| Compound | Space group | Case | Functional | Remark | Result |
|---|---|---|---|---|---|
| Al3Sc | Pm-3m | randomly placed Sb atoms on Al sites, 2.9 per 100 lattice sites, or 4% of the Al sites | GGA-PBEsol | - | minimum interatomic distance r$_{min}$ for Sb-Sb pairs 3.16 Å; closest Sb···Sc contact 2.86 Å; closest Sb···Al contact 2.88 Å; minimum interatomic distance r$_{min}$ for Sc-Sc pairs 4.05 Å; closest Sc···Al contact 2.81 Å; minimum interatomic distance r$_{min}$ for Al-Al pairs 2.75 Å |
| gas-phase reaction HfCl4 + SiH3OSiOSiH3 → Hf(SiCl(OSiH3)2)Cl3 | - | second reactant: a molecular model of a twofold Si, which is a silylene; surface modeled: silica | CCSD(T)//ωB97X-D3(BJ) | not checked against measurements; the new group bends back onto the metal, which a surface may not allow | enthalpy of reaction at 298 K -50.0 kJ/mol |